| crystal | symmetry | system | functional | remark | result |
|---|---|---|---|---|---|
| hexagonal GaZnTi(11-20) slab | P-6m2 | 8.4 Å film | r²SCAN+SOC | - | N(E) within ~0.2 eV of EF 0.617 states/eV per atom |
| MnPt3Al2 | P4/mmm | Co substituting for Pt (next to 8 Al and 4 Pt), 1 in 12 | r²SCAN | - | N(E) within ~0.4 eV of EF 0.302 states/eV per atom; electron spin polarization in an energy window around EF 6.30 %; total magnetization of the cell 1.313 μ_B; largest on-site spin moment 4.242 μ_B |
| orthorhombic Fe5Si(010) slab | Cmmm | 17.7 Å film | N12 | doubtful: it includes the strain energy of another functional's geometry | surface energy γ 3.03 J m-2 |
| tetragonal strontium cobalt tungstate | I4/m | - | LDA | not the ground state | net spin moment 0.30 Bohr magnetons per atom |
| rhombohedral Al2CuAg2 | R-3m | - | EAM (force field) | - | C44 28.13 GPa; Poisson's ratio (Hill) 0.357; longitudinal sound speed in the polycrystalline material 4.681 km/s; transverse wave speed cT in a polycrystalline solid 2.208 km/s; θD from elastic constants 294.3 K |
| wurtzite GaAs | P63mc | Te substituting for Ga, 1 in 18 | r²SCAN | - | a 4.036 Å; lattice parameter c 6.630 Å; average distance from the dopant site to its 4 nearest neighbors 2.805 Å; ΔV/V (per-atom volumes) 2.822 % |
| CrSnO4 | I-4m2 | - | r²SCAN+rVV10 | doubtful: it includes the strain energy of another functional's geometry | enthalpy of formation -1.93 eV/atom |
| AlB2-type niobium diboride | P6/mmm | neutral missing boron atom (v_B), 24-atom cell | r²SCAN | - | N(E) within ~0.4 eV of EF 0.277 states/eV per atom |
| cubic AlCuIrHf | F-43m | - | r²SCAN+SOC | - | N(E) within ~0.4 eV of EF 0.533 states/eV per atom |
| tetragonal NiPdGe | P4/nmm | chromium atom occupying a germanium lattice site (Cr_Ge), 1 in 8 | PET-OMat-S (machine-learned potential) | - | substitution energy E_sub 2.32 eV |
| AuRhFe2 | - | (100) film, about 8 Å thick ({110} on the underlying tetragonal axes) | TM | - | N(E) within ~0.2 eV of EF 0.920 states/eV per atom; electron spin polarization in an energy window around EF -57.98 %; largest on-site spin moment 3.104 μ_B |
| triclinic GaAg2PdF6 | P-1 | neutral helium interstitial (He_i), 30-atom cell, from the pure elements | OFR2 | doubtful: it includes the strain energy of another functional's geometry | defect formation enthalpy ΔHf 0.66 eV |
| Sc2NiGa | P4/mmm | neutral Ni-on-Ga antisite, 32-atom cell, from the pure elements | GGA-PBEsol | - | defect formation enthalpy ΔHf 0.50 eV |
| orthorhombic AlPd2 | Pnma | - | SCAN | - | N(E) within ~0.4 eV of EF 0.347 states/eV per atom |
| tetragonal AlCo2Mo | P4/mmm | neutral missing aluminum atom (v_Al), 32-atom cell, from the pure elements | GAM | doubtful: it includes the strain energy of another functional's geometry | defect formation enthalpy ΔHf 4.07 eV |
| Ba2CdAsBi | Cmc21 | (110) surface, 4.6 Å film | r²SCAN | - | IP 2.88 eV |
| FePdP | P4/nmm | (100) surface, 10.8 Å film | r²SCAN | - | surface energy γ 1.23 J m-2 |
| BaPdO3 | C2/m | (010) surface, 8.4 Å film | HSE06 | - | surface energy γ 0.74 J m-2 |
| orthorhombic Ag2CoSc3(010) slab | Cmmm | 20.5 Å film | SevenNet-l3i5 (machine-learned potential) | - | surface energy γ 1.01 J m-2 |
| tetragonal RhTi2 | I4/mmm | manganese atom occupying a titanium lattice site (Mn_Ti), 1 in 18 | r²SCAN | - | substitution energy E_sub 0.70 eV |
| TiMo3Se2Te6 | P3m1 | neutral Mo vacancy (site 3 of 3), 36-atom cell, from the pure elements | r²SCAN+rVV10 | - | defect formation enthalpy ΔHf 3.75 eV |
| tetragonal BiIn4Te2 | I41/amd | chlorine atom occupying a tellurium lattice site (Cl_Te), 1 in 8 | r²SCAN | - | lattice parameter c 9.657 Å |
| orthorhombic GaInAs2 | Pmc21 | neutral arsenic on the gallium site (As_Ga), 32-atom cell, from the pure elements | LDA | doubtful: it includes the strain energy of another functional's geometry | defect formation enthalpy ΔHf 1.74 eV |
| Cu2AlGaBr8 | C2 | - | HSE06 | - | calculated E_gap 3.55 eV |
| tetragonal Al2Ga2InN5 | I4mm | - | GGA-PBEsol | - | electron effective mass m* 0.52 m0 |
| monoclinic Nb2Fe2O7(110) slab | C2/m | 10.0 Å film | r²SCAN+rVV10 | - | surface energy γ 0.44 J m-2 |
| MnZnGa2 | P4/mmm | Fe substituting for Mn, 1 in 8 | r²SCAN | doubtful: it includes the strain energy of another functional's geometry | substitution energy E_sub 0.71 eV |
| In8TeS2Se5 | Pm | sheet, 2 layers | r²SCAN+D3(BJ) | doubtful | electron affinity χ 4.27 eV |
| orthorhombic Al3InPAs3 | Pmm2 | zinc atom occupying an indium lattice site (Zn_In), 1 in 4 | MACE-MPA-0 (machine-learned potential) | - | substitution energy E_sub 0.10 eV |
| monoclinic VHf3S4Se4 | Pm | phosphorus atom occupying a selenium lattice site (P_Se) (site 3 of 4), 12.5% P | r²SCAN+D3(BJ) | - | N(E) within ~0.4 eV of EF 0.203 states/eV per atom; electron spin polarization in an energy window around EF 61.04 %; total magnetization of the cell 1.068 μ_B; largest on-site spin moment 0.909 μ_B |
| GaTi2C MAX phase | P63/mmc | bismuth atom occupying a titanium lattice site (Bi_Ti), 1 in 16 | r²SCAN | - | a 3.091 Å; lattice parameter c 13.57 Å; average distance from the dopant site to its 3 nearest neighbors 2.605 Å; ΔV/V (per-atom volumes) 3.111 % |
| monoclinic SnPbSTe | Cm | - | GGA-PBEsol | - | GH 23.33 GPa; Hill Young's modulus EH 58.27 GPa; Poisson's ratio (Hill) 0.249; longitudinal sound speed in the polycrystalline material 3.136 km/s; transverse wave speed cT in a polycrystalline solid 1.814 km/s |